{"compound": "all-amorphous ZrO2-on-Al2O3 stack", "system": "O vacancy (charge 0; 2.0 Å into the amorphous Al2O3 from the interface; nearest its centre are Al at 1.6 Å, Al at 1.8 Å and Al at 2.2 Å) in a stack", "method": "PBEsol on HSE06 geometries", "remark": "atoms' shifts narrowly missed their lab check; one small model of the interface", "initial-state O 1s BE with the defect minus that without it, for one atom 3.3 Å from the defect center [eV]": 0.02, "initial-state Al 2p BE with the defect minus that without it, for one atom 3.4 Å from the defect center [eV]": 0.10, "initial-state O 1s BE with the defect minus that without it, for one atom 3.4 Å from the defect center [eV]": -1.07, "initial-state Al 2p BE with the defect minus that without it, for one atom 3.6 Å from the defect center [eV]": 0.19}
{"compound": "all-amorphous Al2O3-on-SiO2 stack", "system": "O vacancy (charge 0; 2.6 Å into the amorphous Al2O3 from the interface; nearest its centre are Al at 1.5 Å, Al at 1.7 Å and O at 2.2 Å) in a stack", "method": "PBEsol on HSE06 geometries", "remark": "atoms' shifts narrowly missed their lab check; one small model of the interface", "initial-state O 1s BE with the defect minus that without it, for one atom 2.8 Å from the defect center [eV]": -0.22, "defect-induced initial-state O 1s binding-energy shift for one atom 2.9 Å from the defect center (lower-valued of 2 site types at that distance) [eV]": -0.26, "initial-state O 1s BE shift due to the defect for the atom with the higher of 2 distinct values 2.9 Å from its center [eV]": -0.13, "initial-state O 1s BE with the defect minus that without it, for one atom 3.0 Å from the defect center [eV]": -0.23, "initial-state Al 2p BE with the defect minus that without it, for one atom 3.2 Å from the defect center [eV]": 0.17, "initial-state O 1s BE with the defect minus that without it, for one atom 3.2 Å from the defect center [eV]": 0.30}
{"compound": "1L WSe2 covered by amorphous HfO2", "system": "O vacancy (charge +2; 1.5 Å into the amorphous HfO2 from the interface; nearest its centre are O at 1.4 Å, O at 2.0 Å and Hf at 2.0 Å) in a stack", "method": "PBEsol on HSE06+D3(BJ) geometries", "remark": "atoms' shifts narrowly missed their lab check; one small model of the interface; includes a wider rearrangement of the stack", "initial-state O 1s BE with the defect minus that without it, for one atom 2.6 Å from the defect center [eV]": 0.23, "initial-state O 1s BE with the defect minus that without it, for one atom 3.1 Å from the defect center [eV]": 0.42, "initial-state O 1s BE with the defect minus that without it, for one atom 3.2 Å from the defect center [eV]": 0.20, "initial-state O 1s BE with the defect minus that without it, for one atom 3.4 Å from the defect center [eV]": 0.51, "initial-state Se 3d BE with the defect minus that without it, for one atom 3.6 Å from the defect center [eV]": 0.14, "initial-state O 1s BE with the defect minus that without it, for one atom 3.6 Å from the defect center [eV]": 0.13}
{"compound": "all-amorphous Al2O3-on-InGaZn4O7 stack", "system": "O vacancy with added F (charge +1; 0.3 Å into the amorphous Al2O3 from the interface; nearest its centre are F at 0.0 Å, Al at 1.8 Å and Zn at 2.1 Å) in a stack", "method": "PBEsol on HSE06 geometries", "remark": "atoms' shifts narrowly missed their lab check; one small model of the interface", "defect-induced initial-state O 1s binding-energy shift for one atom 3.4 Å from the defect center (lower-valued of 2 site types at that distance) [eV]": 0.08, "initial-state O 1s BE shift due to the defect for the atom with the higher of 2 distinct values 3.4 Å from its center [eV]": 0.18, "initial-state Al 2p BE with the defect minus that without it, for one atom 3.4 Å from the defect center [eV]": 0.34}
{"compound": "all-amorphous HfO2-on-InGaZn4O7 stack", "system": "Zn vacancy with added H (charge +2; spin moment 1 μB; 2.5 Å into the amorphous InGaZn4O7 from the interface; nearest its centre are O at 1.4 Å, Ga at 1.4 Å and O at 1.9 Å) in a stack", "method": "PBEsol on HSE06 geometries", "remark": "atoms' shifts narrowly missed their lab check; one small model of the interface; includes a wider rearrangement of the stack; atoms move off their sites; the passivant doesn't stay bonded at the defect", "initial-state O 1s BE with the defect minus that without it, for one atom 1.4 Å from the defect center [eV]": 0.77, "initial-state Ga 2p BE with the defect minus that without it, for one atom 1.4 Å from the defect center [eV]": 0.49, "initial-state O 1s BE with the defect minus that without it, for one atom 1.9 Å from the defect center [eV]": 2.81, "initial-state O 1s BE with the defect minus that without it, for one atom 2.0 Å from the defect center [eV]": 0.19, "initial-state Zn 2p BE with the defect minus that without it, for one atom 2.3 Å from the defect center [eV]": -0.02, "initial-state In 3d BE with the defect minus that without it, for one atom 2.5 Å from the defect center [eV]": -0.06}
{"compound": "a-SiO2/a-InGaZnO4 stack (model 2)", "system": "O vacancy with added N (charge +1; 1.6 Å into the amorphous SiO2 from the interface; nearest its centre are N at 0.0 Å, O at 1.5 Å and Si at 1.7 Å) in a stack", "method": "PBEsol on HSE06 geometries", "remark": "atoms' shifts narrowly missed their lab check; one small model of the interface", "initial-state O 1s BE with the defect minus that without it, for one atom 3.3 Å from the defect center [eV]": 0.33, "initial-state O 1s BE with the defect minus that without it, for one atom 3.6 Å from the defect center [eV]": 0.80, "defect-induced initial-state O 1s binding-energy shift for one atom 3.7 Å from the defect center (lower-valued of 2 site types at that distance) [eV]": 0.41, "initial-state O 1s BE shift due to the defect for the atom with the higher of 2 distinct values 3.7 Å from its center [eV]": 0.83}
{"compound": "amorphous Al2O3 capacitor with W(110) electrodes and 6.2 excess O atoms per nm²", "system": "interstitial O (1.4 Å outside the electrode's outer plane; nearest its centre are O at 0.0 Å, W at 2.1 Å and W at 2.1 Å) in a stack", "method": "PBEsol on r2SCAN geometries", "remark": "atoms' shifts narrowly missed their lab check; one small model of the interface; the stack has a lower, rebuilt form", "initial-state O 1s BE shift due to the defect for the atom with the higher of 2 distinct values 2.8 Å from its center [eV]": -0.01, "defect-induced initial-state O 1s binding-energy shift for one atom 2.9 Å from the defect center (lower-valued of 2 site types at that distance) [eV]": -0.24, "initial-state O 1s BE shift due to the defect for the atom with the higher of 2 distinct values 2.9 Å from its center [eV]": -0.06, "initial-state O 1s BE with the defect minus that without it, for one atom 3.0 Å from the defect center [eV]": -0.24, "initial-state W 4f BE with the defect minus that without it, for one atom 3.3 Å from the defect center [eV]": -0.01, "defect-induced initial-state Al 2p binding-energy shift for one atom 3.4 Å from the defect center (lower-valued of 2 site types at that distance) [eV]": -0.24}
{"compound": "HfO2/SiO2/strained-Si0.75Ge0.25(001) stack (Si in-plane lattice parameter)", "system": "Si dangling bond (backed by one Ge, one O and one Si) with added CH3 (charge 0; 0.2 Å into the amorphous SiO2 from the Si0.75Ge0.25/SiO2 interface at the channel's upper face; nearest its centre are C at 0.2 Å, H at 1.1 Å and H at 1.2 Å) in a stack", "method": "PBEsol on HSE06 geometries", "remark": "atoms' shifts narrowly missed their lab check; one small model of the interface; the alloy is an ordered stand-in", "initial-state O 1s BE with the defect minus that without it, for one atom 4.1 Å from the defect center [eV]": 0.03, "initial-state Si 2p BE with the defect minus that without it, for one atom 4.2 Å from the defect center [eV]": 0.02, "initial-state Si 2p BE with the defect minus that without it, for one atom 4.6 Å from the defect center [eV]": 0.05}
{"compound": "nitrided SiO2 on the (0001) and (000-1) faces of 4H-SiC", "system": "O vacancy (charge 0; 3.4 Å into the amorphous SiO2 from the interface at the C face (000-1) of 4H-SiC; nearest its centre are Si at 1.2 Å, Si at 1.4 Å and O at 2.2 Å) in a stack", "method": "PBEsol on HSE06 geometries", "remark": "atoms' shifts narrowly missed their lab check; one small model of the interface", "initial-state O 1s BE shift due to the defect for the atom with the higher of 2 distinct values 2.5 Å from its center [eV]": 0.03, "initial-state O 1s BE with the defect minus that without it, for one atom 2.6 Å from the defect center [eV]": -0.04, "initial-state O 1s BE with the defect minus that without it, for one atom 3.2 Å from the defect center [eV]": 0.07, "initial-state O 1s BE with the defect minus that without it, for one atom 3.3 Å from the defect center [eV]": 0.00, "initial-state Si 2p BE with the defect minus that without it, for one atom 3.3 Å from the defect center [eV]": 0.06, "initial-state Si 2p BE with the defect minus that without it, for one atom 3.4 Å from the defect center [eV]": 0.02}